DFT-HSE06 gives SrCaAuGa (space group R3m) a computed band gap of 0.00 eV.

WC predicts that In2Ga2AlAs5 (space group I-4m2) has a computed band gap of 0.27 eV.